DFT results

Within ωB97M-V/SMD//B3LYP-D4, the second transition state in the aqueous oxidation of the Si-Si bond of SiH(OSiH3)2-SiH3 (a cluster model of silicon's native oxide) by H2O2 (3 further explicit waters, etchant at 1 mol/L, multistep oxidation; at this point: Si-O forms, Si-Si breaks, O-O breaks and H transfer) is found to have a Si(central)–Si(leaving) Wiberg index of 0.68, an IAO-derived charge of the silicon center of 1.32 e and an IAO atomic charge on the departing Si atom of 0.33 e.

Within ωB97M-V/SMD//B3LYP-D4, the second transition state in the aqueous cleavage of the Si-Si bond of Si(OH)2F-SiH3 (a cluster model of silicon) by HF2⁻ (3 further explicit waters, etchant at 1 mol/L, associative path; at this point: Si-Si breaks) is found to have a Si(central)–Si(leaving) Wiberg index of 0.22, an IAO-derived charge of the silicon center of 1.97 e and an IAO atomic charge on the departing Si atom of -0.26 e.

Within ωB97M-V/SMD//B3LYP-D4, the first transition state in the aqueous oxidation of the Si-Si bond of Si(OH)3-SiH3 (a cluster model of silicon) by H2O2 with F⁻ (3 further explicit waters, etchant at 1 mol/L, its parts already together, multistep oxidation; at this point: Si-O forms and 2 H transfers) is found to have a Si(central)–Si(leaving) Wiberg index of 0.86, an IAO-derived charge of the silicon center of 1.51 e, an IAO atomic charge on the departing Si atom of 0.29 e and a Wiberg index of the developing Si···O bond of 0.35.

Within ωB97M-V/SMD//B3LYP-D4, the second transition state in the aqueous oxidation of the Si-Si bond of SiH2(OH)-SiH2SiH3 (a cluster model of silicon) by HO2⁻ (3 further explicit waters, etchant at 1 mol/L, multistep oxidation; at this point: Si-O forms, Si-Si breaks, O-O breaks and H transfer) is found to have a Si(central)–Si(leaving) Wiberg index of 0.66, an IAO-derived charge of the silicon center of 1.05 e and an IAO atomic charge on the departing Si atom of 0.08 e.

Within ωB97M-V/SMD//B3LYP-D4, the second transition state in the aqueous cleavage of the Si-Si bond of SiH2(OH)-Si(OH)3 (a cluster model of silicon) by F⁻ (3 further explicit waters, etchant at 1 mol/L, associative path; at this point: Si-Si breaks) is found to have a Si(central)–Si(leaving) Wiberg index of 0.24, an IAO-derived charge of the silicon center of 1.36 e and an IAO atomic charge on the departing Si atom of 0.91 e.

the intermediate in the aqueous oxidation of the Si-Si bond of Si(SiH3)F2-SiH3 (a cluster model of silicon) by H2O2 with HF (3 further explicit waters, etchant at 1 mol/L, its parts already together, multistep oxidation; at this point: adduct) was studied in ωB97M-V/SMD//B3LYP-D4, where its Si(central)–Si(leaving) Wiberg index equals 0.90, its IAO-derived charge of the silicon center equals 1.15 e, its IAO atomic charge on the departing Si atom equals 0.32 e and its Wiberg index of the Si–O bond just formed equals 0.43.

the first transition state in the aqueous cleavage of the Si-Si bond of Si(SiH3)2(OH)-SiH3 (a cluster model of silicon) by water (helped by HF) (3 further explicit waters, etchant at 1 mol/L, associative path; at this point: Si-O forms and H transfer) was studied in ωB97M-V/SMD//B3LYP-D4, where its Si(central)–Si(leaving) Wiberg index equals 0.86, its IAO-derived charge of the silicon center equals 0.60 e, its IAO atomic charge on the departing Si atom equals 0.23 e and its Wiberg index of the developing Si···O bond equals 0.23.

the second intermediate in the aqueous oxidation of the Si-Si bond of Si(SiH3)F2-SiH3 (a cluster model of silicon) by HO2⁻ (3 further explicit waters, etchant at 1 mol/L, multistep oxidation; at this point: with the bond whole) was studied in ωB97M-V/SMD//B3LYP-D4, where its Si(central)–Si(leaving) Wiberg index equals 0.88, its IAO-derived charge of the silicon center equals 1.09 e and its IAO atomic charge on the departing Si atom equals 0.48 e.

Within ωB97M-V/SMD//B3LYP-D4, the first intermediate in the aqueous cleavage of the Si-Si bond of Si(BH3⁻)(SiH3)(OH)-SiH3 (a cluster model of silicon with boron) by OH⁻ (3 further explicit waters, etchant at 1 mol/L, associative path; at this point: adduct) (remark: continuum solvation is poor at so high a charge) is found to have a Si(central)–Si(leaving) Wiberg index of 0.66, an IAO-derived charge of the silicon center of 0.89 e and an IAO atomic charge on the departing Si atom of 0.08 e.

Within ωB97M-V/SMD//B3LYP-D4, the second transition state in the aqueous cleavage of the Si-Si bond of Si(SiH3)F2-SiH3 (a cluster model of silicon) by OH⁻ (3 further explicit waters, etchant at 1 mol/L, associative path; at this point: Si-Si breaks) is found to have a Si(central)–Si(leaving) Wiberg index of 0.20, an IAO-derived charge of the silicon center of 1.55 e and an IAO atomic charge on the departing Si atom of -0.25 e.

Within ωB97M-V/SMD//B3LYP-D4, the intermediate in the aqueous oxidation of the Si-Si bond of SiH2(OH)-SiF3 (a cluster model of silicon) by H2O2 (3 further explicit waters, etchant at 1 mol/L, multistep oxidation; at this point: with the bond whole) is found to have a Si(central)–Si(leaving) Wiberg index of 0.86, an IAO-derived charge of the silicon center of 0.73 e and an IAO atomic charge on the departing Si atom of 1.62 e.

Within ωB97M-V/SMD//B3LYP-D4, the first transition state in the aqueous cleavage of the Si-Si bond of Si(OSiH3)2(SiH3)-SiH3 (a cluster model of silicon under its native oxide) by HF2⁻ (3 further explicit waters, etchant at 1 mol/L, associative path; at this point: Si-F forms) is found to have a Si(central)–Si(leaving) Wiberg index of 0.92, an IAO-derived charge of the silicon center of 1.08 e, an IAO atomic charge on the departing Si atom of 0.33 e and a Wiberg index of the developing Si···F bond of 0.18.

the first transition state in the aqueous oxidation of the Si-Si bond of Si(OSiH3)(SiH3)(OH)-SiH3 (a cluster model of silicon with oxygen) by H2O2 (3 further explicit waters, etchant at 1 mol/L, multistep oxidation; at this point: Si-O forms and 3 H transfers) was studied in ωB97M-V/SMD//B3LYP-D4, where its Si(central)–Si(leaving) Wiberg index equals 0.88, its IAO-derived charge of the silicon center equals 1.09 e, its IAO atomic charge on the departing Si atom equals 0.29 e and its Wiberg index of the developing Si···O bond equals 0.44.

the transition state in the aqueous oxidation of the Si-Si bond of Si(OH)3-SiH3 (a cluster model of silicon) by HOCl (3 further explicit waters, etchant at 1 mol/L, one-step oxidation; at this point: 2 Si-O bonds form, Si-Si breaks, O-Cl breaks and 3 H transfers) was studied in ωB97M-V/SMD//B3LYP-D4, where its Si(central)–Si(leaving) Wiberg index equals 0.85, its IAO-derived charge of the silicon center equals 1.53 e, its IAO atomic charge on the departing Si atom equals 0.28 e and its Wiberg index of the developing Si···O bond equals 0.32.

Within ωB97M-V/SMD//B3LYP-D4, the first transition state in the aqueous cleavage of the Si-Si bond of Si(SiH3)2(OH)-SiH3 (a cluster model of silicon) by HF2⁻ (6 further explicit waters, etchant at 1 mol/L, associative path; at this point: Si-F forms) is found to have a Si(central)–Si(leaving) Wiberg index of 0.89, an IAO-derived charge of the silicon center of 0.61 e, an IAO atomic charge on the departing Si atom of 0.25 e and a Wiberg index of the developing Si···F bond of 0.16.

the first transition state in the aqueous cleavage of the Si-Si bond of SiH2(SiH3)-SiH3 (a cluster model of silicon) by HF2⁻ (3 further explicit waters, etchant at 1 mol/L, associative path; at this point: Si-F forms and 2 H transfers) was studied in ωB97M-V/SMD//B3LYP-D4, where its Si(central)–Si(leaving) Wiberg index equals 0.99, its IAO-derived charge of the silicon center equals 0.40 e, its IAO atomic charge on the departing Si atom equals 0.36 e and its Wiberg index of the developing Si···F bond equals 0.17.

Within ωB97M-V/SMD//B3LYP-D4, the second transition state in the aqueous oxidation of the Si-Si bond of SiH(SiH3)F-SiH3 (a cluster model of silicon) by H2O2 (3 further explicit waters, etchant at 1 mol/L, multistep oxidation; at this point: Si-O forms, Si-Si breaks, O-O breaks and H transfer) is found to have a Si(central)–Si(leaving) Wiberg index of 0.74, an IAO-derived charge of the silicon center of 0.88 e and an IAO atomic charge on the departing Si atom of 0.28 e.

Within ωB97M-V/SMD//B3LYP-D4, the third transition state in the aqueous oxidation of the Si-Si bond of SiH2(OH)-SiH(SiH3)2 (a cluster model of silicon) by H2O2 (3 further explicit waters, etchant at 1 mol/L, multistep oxidation; at this point: Si-O forms, Si-Si breaks, O-O breaks and H transfer) is found to have a Si(central)–Si(leaving) Wiberg index of 0.65, an IAO-derived charge of the silicon center of 1.03 e and an IAO atomic charge on the departing Si atom of -0.02 e.

Within ωB97M-V/SMD//B3LYP-D4, the second transition state in the aqueous oxidation of the Si-Si bond of Si(SiH3)(OH)F-SiH3 (a cluster model of silicon) by HO2⁻ (3 further explicit waters, etchant at 1 mol/L, multistep oxidation; at this point: Si-O forms, Si-Si breaks and O-O breaks) is found to have a Si(central)–Si(leaving) Wiberg index of 0.68, an IAO-derived charge of the silicon center of 1.25 e and an IAO atomic charge on the departing Si atom of 0.26 e.

Within ωB97M-V/SMD//B3LYP-D4, the first transition state in the aqueous cleavage of the Si-Si bond of Si(SiH3)2(OH)-SiH3 (a cluster model of silicon) by F⁻ (4 further explicit waters, etchant at 1 mol/L, associative path; at this point: Si-F forms) is found to have a Si(central)–Si(leaving) Wiberg index of 0.95, an IAO-derived charge of the silicon center of 0.61 e, an IAO atomic charge on the departing Si atom of 0.38 e and a Wiberg index of the developing Si···F bond of 0.14.

Within ωB97M-V/SMD//B3LYP-D4, the intermediate in the aqueous oxidation of the Si-Si bond of SiH2(OH)-SiH2OH (a cluster model of silicon) by peracetic acid (3 further explicit waters, etchant at 1 mol/L, multistep oxidation; at this point: adduct) is found to have a Si(central)–Si(leaving) Wiberg index of 0.88, an IAO-derived charge of the silicon center of 0.88 e and an IAO atomic charge on the departing Si atom of 0.76 e.

Within ωB97M-V/SMD//B3LYP-D4, the first transition state in the aqueous cleavage of the Si-Si bond of SiH(GeH3)(SiH3)-SiH3 (a cluster model of SiGe) by HF (3 further explicit waters, etchant at 1 mol/L, associative path; at this point: Si-F forms and 2 H transfers) is found to have a Si(central)–Si(leaving) Wiberg index of 0.98, an IAO-derived charge of the silicon center of 0.39 e, an IAO atomic charge on the departing Si atom of 0.35 e and a Wiberg index of the developing Si···F bond of 0.27.

Within ωB97M-V/SMD//B3LYP-D4, the first transition state in the aqueous cleavage of the Si-Si bond of Si(SiH3)(PH2)(OH)-SiH3 (a cluster model of silicon with phosphorus) by F⁻ (3 further explicit waters, etchant at 1 mol/L, associative path; at this point: Si-F forms) is found to have a Si(central)–Si(leaving) Wiberg index of 0.93, an IAO-derived charge of the silicon center of 0.77 e, an IAO atomic charge on the departing Si atom of 0.34 e and a Wiberg index of the developing Si···F bond of 0.18.

Within ωB97M-V/SMD//B3LYP-D4, the first transition state in the aqueous oxidation of the Si-Si bond of SiH2(SiH3)-SiH3 (a cluster model of silicon) by H2O2 with NH3 (3 further explicit waters, etchant at 1 mol/L, its parts already together, multistep oxidation; at this point: Si-O forms and H transfer) is found to have a Si(central)–Si(leaving) Wiberg index of 0.99, an IAO-derived charge of the silicon center of 0.28 e, an IAO atomic charge on the departing Si atom of 0.39 e and a Wiberg index of the developing Si···O bond of 0.16.

the first intermediate in the aqueous cleavage of the Si-Si bond of SiH3-SiH3 (a cluster model of silicon) by water (helped by NH3) (3 further explicit waters, etchant at 1 mol/L, associative path; at this point: adduct) was studied in ωB97M-V/SMD//B3LYP-D4, where its Si(central)–Si(leaving) Wiberg index equals 0.97, its IAO-derived charge of the silicon center equals 0.53 e, its IAO atomic charge on the departing Si atom equals 0.32 e and its Wiberg index of the Si–O bond just formed equals 0.34.

the second transition state in the aqueous cleavage of the Si-Si bond of SiH(GeH3)(SiH3)-SiH3 (a cluster model of SiGe) by HF2⁻ (3 further explicit waters, etchant at 1 mol/L, associative path; at this point: Si-Si breaks and 2 H transfers) was studied in ωB97M-V/SMD//B3LYP-D4, where its Si(central)–Si(leaving) Wiberg index equals 0.08, its IAO-derived charge of the silicon center equals 0.73 e and its IAO atomic charge on the departing Si atom equals -0.06 e.

the second transition state in the aqueous cleavage of the Si-Si bond of SiH2(OH)-SiF3 (a cluster model of silicon) by OH⁻ (3 further explicit waters, etchant at 1 mol/L, associative path; at this point: Si-Si breaks) was studied in ωB97M-V/SMD//B3LYP-D4, where its Si(central)–Si(leaving) Wiberg index equals 0.49, its IAO-derived charge of the silicon center equals 1.17 e and its IAO atomic charge on the departing Si atom equals 1.23 e.

the second transition state in the aqueous cleavage of the Si-Si bond of SiH2(OH)-Si(GeH3)3 (a cluster model of SiGe) by F⁻ (3 further explicit waters, etchant at 1 mol/L, associative path; at this point: Si-Si breaks) was studied in ωB97M-V/SMD//B3LYP-D4, where its Si(central)–Si(leaving) Wiberg index equals 0.23, its IAO-derived charge of the silicon center equals 1.36 e and its IAO atomic charge on the departing Si atom equals -0.33 e.

Within ωB97M-V/SMD//B3LYP-D4, the intermediate in the aqueous oxidation of the Si-Si bond of SiF-Si under the dimer of a nine-atom cage cut from Si(100) and capped with H (a cluster model of silicon) by peracetic acid (3 further explicit waters, etchant at 1 mol/L, multistep oxidation; at this point: adduct) is found to have a Si(central)–Si(leaving) Wiberg index of 0.93, an IAO-derived charge of the silicon center of 0.72 e, an IAO atomic charge on the departing Si atom of 0.18 e and a Wiberg index of the Si–O bond just formed of 0.33.

the second transition state in the aqueous cleavage of the Si-Si bond of Si(OH)-Si across the dimer of a nine-atom cage cut from Si(100) and capped with H (a cluster model of silicon) by F⁻ (3 further explicit waters, etchant at 1 mol/L, associative path; at this point: Si-Si breaks) was studied in ωB97M-V/SMD//B3LYP-D4, where its Si(central)–Si(leaving) Wiberg index equals 0.21, its IAO-derived charge of the silicon center equals 1.05 e and its IAO atomic charge on the departing Si atom equals -0.39 e.

Within ωB97M-V/SMD//B3LYP-D4, the first transition state in the aqueous cleavage of the Si-Si bond of Si(OH)-Si under the dimer of a nine-atom cage cut from Si(100) and capped with H (a cluster model of silicon) by HF (3 further explicit waters, etchant at 1 mol/L, associative path; at this point: Si-F forms and 2 H transfers) is found to have a Si(central)–Si(leaving) Wiberg index of 0.83, an IAO-derived charge of the silicon center of 0.72 e, an IAO atomic charge on the departing Si atom of 0.09 e and a Wiberg index of the developing Si···F bond of 0.26.

the intermediate in the aqueous cleavage of the Si-Si bond of SiF3-SiH3 (a cluster model of silicon) by water (3 further explicit waters, in pure water, associative path; at this point: adduct) was studied in ωB97M-V/SMD//B3LYP-D4, where its Si(central)–Si(leaving) Wiberg index equals 0.90, its IAO-derived charge of the silicon center equals 1.63 e, its IAO atomic charge on the departing Si atom equals 0.30 e and its Wiberg index of the Si–O bond just formed equals 0.67.